{"formula": "amorphous In-Ga oxide (In:Ga = 1:2)", "case": "O atom (bonded to 3 Ga; 2.29 Å from the defect) at an O vacancy holding two H (charge 0; as two H on metals; the missing O was bonded to 4 Ga; nearest metals Ga at 1.6 Å, Ga at 2.1 Å, Ga at 2.3 Å, Ga at 2.3 Å and Ga at 3.2 Å)", "xc": "LAK on r2SCAN geometries", "remark": "such values missed their lab check; a learned potential made the glass", "C_Q (e²qQ/h) of ¹⁷O [MHz]": 5.13}
{"formula": "amorphous In-Zn oxide (In:Zn = 1:3)", "case": "O atom (bonded to 1 In and 3 Zn at 1.96 to 2.18 Å), defect-free, quenched sample 1", "xc": "DFT-r2SCAN", "remark": "such values missed their lab check; a learned potential made the glass; the sign means little, as η is near 1", "C_Q (e²qQ/h) of ¹⁷O [MHz]": 1.60, "electric-field-gradient (EFG) asymmetry η": 0.90}
{"formula": "InGaZnO4 (amorphous, quench rate = 270 K/ps)", "case": "O atom (bonded to 1 In, 1 Ga and 2 Zn; 3.83 Å from the defect) at an O vacancy (charge +2; the missing O was bonded to 1 In and 2 Zn; nearest metals Zn at 1.9 Å, Zn at 2.3 Å, In at 2.4 Å, Zn at 3.3 Å and In at 3.3 Å)", "xc": "LAK on r2SCAN geometries", "remark": "such values missed their lab check; a learned potential made the glass; the sign means little, as η is near 1", "C_Q (e²qQ/h) of ¹⁷O [MHz]": -2.07}
{"formula": "amorphous In-Ga-Zn oxide (In:Ga:Zn = 10:1:1)", "case": "O atom (bonded to 4 In; 3.14 Å from the defect) at an O vacancy holding two H (charge 0; as two H on metals; the missing O was bonded to 4 In; nearest metals In at 2.1 Å, In at 2.2 Å, In at 2.3 Å, In at 2.3 Å and In at 3.4 Å)", "xc": "LAK on r2SCAN geometries", "remark": "such values missed their lab check; a learned potential made the glass", "C_Q (e²qQ/h) of ¹⁷O [MHz]": -1.59}
{"formula": "amorphous oxide of In and Zn in the atomic ratio 5:1", "case": "O atom (bonded to 3 In; 2.78 Å from the defect) at an O vacancy holding one H (charge +1; as H on metal; the missing O was bonded to 4 In; nearest metals In at 2.0 Å, In at 2.2 Å, In at 2.8 Å, In at 3.0 Å and In at 3.6 Å)", "xc": "DFT-r2SCAN", "remark": "such values missed their lab check; a learned potential made the glass; the sign means little, as η is near 1", "C_Q (e²qQ/h) of ¹⁷O [MHz]": 4.76, "electric-field-gradient (EFG) asymmetry η": 0.99}
{"formula": "amorphous oxide of Ga and Zn in the atomic ratio 1:1", "case": "O atom (bonded to 1 Ga and 2 Zn; to 1 Ga and 3 Zn without the defect; 2.95 Å from the defect) at an O vacancy holding one H (charge +1; as H on metal; the missing O was bonded to 2 Ga and 1 Zn; nearest metals Zn at 1.9 Å, Ga at 2.1 Å, Ga at 2.2 Å, Ga at 3.2 Å and Zn at 3.2 Å)", "xc": "LAK on r2SCAN geometries", "remark": "such values missed their lab check; a learned potential made the glass", "C_Q (e²qQ/h) of ¹⁷O [MHz]": 4.11}
{"formula": "amorphous In-Ga oxide (In:Ga = 1:1)", "case": "O atom (bonded to 3 In and 1 Ga at 1.89 to 2.55 Å), defect-free, quenched sample 4", "xc": "LAK on r2SCAN geometries", "remark": "such values missed their lab check; a learned potential made the glass", "C_Q (e²qQ/h) of ¹⁷O [MHz]": 3.04}
{"formula": "amorphous Ga-Zn oxide (Ga:Zn = 1:2)", "case": "O atom (bonded to 1 Ga and 2 Zn at 1.79 to 1.97 Å), defect-free, quenched sample 2", "xc": "HSE06 on r2SCAN geometries", "remark": "such values missed their lab check; a learned potential made the glass", "C_Q (e²qQ/h) of ¹⁷O [MHz]": 4.24}
{"formula": "amorphous mixed oxide of indium, gallium and zinc in the atomic proportions 4:2:3", "case": "O atom (bonded to 3 In; 3.31 Å from the defect) at interstitial H (charge -1; as H on metal; nearest metals Zn at 1.7 Å, Zn at 1.8 Å, In at 2.4 Å, In at 3.2 Å and Ga at 3.2 Å)", "xc": "LAK on r2SCAN geometries", "remark": "such values missed their lab check; a learned potential made the glass; usually not the lowest form at this charge; includes a lasting rearrangement of the glass", "C_Q (e²qQ/h) of ¹⁷O [MHz]": 5.16}
{"formula": "amorphous mixed oxide of indium, gallium and zinc in the atomic proportions 2:3:1", "case": "O atom (bonded to 3 Ga; 3.64 Å from the defect) at interstitial H (charge +1; as a hydroxyl; nearest metals Ga at 2.4 Å, In at 2.4 Å, Zn at 2.5 Å, Ga at 2.6 Å and Ga at 2.9 Å)", "xc": "LAK on r2SCAN geometries", "remark": "such values missed their lab check; a learned potential made the glass", "C_Q (e²qQ/h) of ¹⁷O [MHz]": 4.30}
{"formula": "amorphous mixed oxide of indium, gallium and zinc in the atomic proportions 1:3:2", "case": "O atom (bonded to 1 Ga and 2 Zn at 1.81 to 1.99 Å), defect-free quenched configuration #3", "xc": "LAK on r2SCAN geometries", "remark": "such values missed their lab check; a learned potential made the glass", "C_Q (e²qQ/h) of ¹⁷O [MHz]": 5.98}
{"formula": "amorphous mixed oxide of indium, gallium and zinc in the atomic proportions 2:1:1", "case": "O atom (bonded to 1 In, 1 Ga and 1 Zn; 2.92 Å from the defect) at interstitial H (charge +1; as a hydroxyl; nearest metals Zn at 2.5 Å, In at 2.5 Å, In at 2.6 Å, Ga at 2.7 Å and In at 3.1 Å)", "xc": "LAK on r2SCAN geometries", "remark": "such values missed their lab check; a learned potential made the glass", "C_Q (e²qQ/h) of ¹⁷O [MHz]": 3.61}
{"formula": "amorphous oxide of In and Zn in the atomic ratio 2:1", "case": "O atom (bonded to 2 In and 2 Zn at 2.01 to 2.15 Å), defect-free quenched configuration #1", "xc": "DFT-r2SCAN", "remark": "such values missed their lab check; a learned potential made the glass", "C_Q (e²qQ/h) of ¹⁷O [MHz]": -2.14, "electric-field-gradient (EFG) asymmetry η": 0.83}
{"formula": "amorphous oxide of In and Zn in the atomic ratio 1:5", "case": "O atom (bonded to 1 In and 4 Zn; 3.38 Å from the defect) at an O vacancy (charge +2; the missing O was bonded to 4 Zn; nearest metals Zn at 1.9 Å, Zn at 2.0 Å, Zn at 2.1 Å, Zn at 2.5 Å and Zn at 2.9 Å)", "xc": "LAK on r2SCAN geometries", "remark": "such values missed their lab check; a learned potential made the glass; the sign means little, as η is near 1", "C_Q (e²qQ/h) of ¹⁷O [MHz]": -2.31}
{"formula": "amorphous oxide of In and Zn in the atomic ratio 1:1", "case": "O atom (bonded to 1 In and 2 Zn; to 2 In and 2 Zn without the defect; 3.45 Å from the defect) at an O vacancy (charge +2; the missing O was bonded to 4 In; nearest metals In at 2.3 Å, In at 2.3 Å, In at 2.3 Å, In at 2.5 Å and In at 3.3 Å)", "xc": "DFT-r2SCAN", "remark": "such values missed their lab check; a learned potential made the glass; the structure isn't a minimum in HSE06; includes a lasting rearrangement of the glass", "C_Q (e²qQ/h) of ¹⁷O [MHz]": 4.00, "electric-field-gradient (EFG) asymmetry η": 0.77}
{"formula": "amorphous oxide of Ga and Zn in the atomic ratio 1:5", "case": "O atom (bonded to 4 Zn; 3.21 Å from the defect) at an O vacancy holding one H (charge -1; as H on metal; the missing O was bonded to 4 Zn; nearest metals Zn at 1.8 Å, Zn at 1.8 Å, Zn at 2.2 Å, Zn at 2.7 Å and Zn at 3.3 Å)", "xc": "DFT-r2SCAN", "remark": "such values missed their lab check; a learned potential made the glass; metals trap two of the electrons, and in HSE06 such forms are almost never as stable as charge +1", "C_Q (e²qQ/h) of ¹⁷O [MHz]": -1.99, "electric-field-gradient (EFG) asymmetry η": 0.46}
{"formula": "amorphous mixed oxide of indium, gallium and zinc in the atomic proportions 1:4:1", "case": "O atom (bonded to 3 Ga at 1.86 to 2.02 Å), defect-free quenched configuration #1", "xc": "r2SCAN with semicore states", "remark": "such values missed their lab check; a learned potential made the glass", "C_Q (e²qQ/h) of ¹⁷O [MHz]": 4.77}
{"formula": "amorphous oxide of Ga and Zn in the atomic ratio 2:1", "case": "O atom (bonded to 2 Ga and 1 Zn; 3.42 Å from the defect) at an O vacancy holding one H (charge -1; as H on metal; the missing O was bonded to 2 Ga and 1 Zn; nearest metals Ga at 1.4 Å, Zn at 1.5 Å, Ga at 2.1 Å, Zn at 3.1 Å and Ga at 3.3 Å)", "xc": "LAK on r2SCAN geometries", "remark": "such values missed their lab check; a learned potential made the glass; metals trap two of the electrons, and in HSE06 such forms are almost never as stable as charge +1", "C_Q (e²qQ/h) of ¹⁷O [MHz]": 5.13}
{"formula": "amorphous mixed oxide of indium, gallium and zinc in the atomic proportions 1:1:4", "case": "O atom (bonded to 1 In and 3 Zn; 3.70 Å from the defect) at interstitial H (charge +1; as a hydroxyl; nearest metals Zn at 2.4 Å, Zn at 2.4 Å, Zn at 2.5 Å, Zn at 2.7 Å and Zn at 2.8 Å)", "xc": "DFT-r2SCAN", "remark": "such values missed their lab check; a learned potential made the glass", "C_Q (e²qQ/h) of ¹⁷O [MHz]": 1.83, "electric-field-gradient (EFG) asymmetry η": 0.89}
{"formula": "amorphous In-Ga oxide (In:Ga = 2:1)", "case": "O atom (bonded to 4 In; 3.52 Å from the defect) at interstitial H (charge -1; as a hydroxyl; nearest metals In at 2.5 Å, Ga at 2.5 Å, In at 2.6 Å, In at 2.6 Å and In at 2.9 Å)", "xc": "LAK on r2SCAN geometries", "remark": "such values missed their lab check; a learned potential made the glass; it may ionize in a larger cell; metals trap two of the electrons, and in HSE06 such forms are almost never as stable as charge +1; includes a lasting rearrangement of the glass", "C_Q (e²qQ/h) of ¹⁷O [MHz]": 2.91}
{"formula": "amorphous mixed oxide of indium, gallium and zinc in the atomic proportions 5:1:6", "case": "O atom (bonded to 2 In and 2 Zn; to 2 In and 1 Zn without the defect; 3.62 Å from the defect) at an O vacancy holding one H (charge -1; as H on metal; the missing O was bonded to 1 In, 1 Ga and 2 Zn; nearest metals Zn at 2.0 Å, In at 2.1 Å, Zn at 2.3 Å, Ga at 2.4 Å and Zn at 2.9 Å)", "xc": "HSE06 on r2SCAN geometries", "remark": "such values missed their lab check; a learned potential made the glass; it may ionize in a larger cell; metals trap two of the electrons, and in HSE06 such forms are almost never as stable as charge +1", "C_Q (e²qQ/h) of ¹⁷O [MHz]": -3.40}
{"formula": "amorphous mixed oxide of indium, gallium and zinc in the atomic proportions 1:1:2", "case": "O atom (bonded to 2 In and 2 Zn at 1.91 to 2.32 Å), defect-free quenched configuration #4", "xc": "LAK on r2SCAN geometries", "remark": "such values missed their lab check; a learned potential made the glass", "C_Q (e²qQ/h) of ¹⁷O [MHz]": -2.26}
{"formula": "amorphous mixed oxide of indium, gallium and zinc in the atomic proportions 3:1:2", "case": "O atom (bonded to 3 In and 1 Zn at 2.01 to 2.31 Å), defect-free quenched configuration #1", "xc": "LAK on r2SCAN geometries", "remark": "such values missed their lab check; a learned potential made the glass", "C_Q (e²qQ/h) of ¹⁷O [MHz]": -2.34}
{"formula": "amorphous In-Ga-Zn oxide (In:Ga:Zn = 5:1:3)", "case": "O atom (bonded to 2 In and 2 Ga; to 2 In and 1 Ga without the defect; 3.47 Å from the defect) at an O vacancy (charge +2; the missing O was bonded to 1 Ga and 2 Zn; nearest metals Zn at 2.4 Å, Ga at 2.5 Å, Zn at 2.7 Å, Zn at 3.0 Å and Zn at 3.4 Å)", "xc": "LAK on r2SCAN geometries", "remark": "such values missed their lab check; a learned potential made the glass; includes a lasting rearrangement of the glass", "C_Q (e²qQ/h) of ¹⁷O [MHz]": 1.58}